## MgNiAl3 [P2_1/m]
DFT (r2SCAN) results
Fermi-level density of states: 0.34 per eV per atom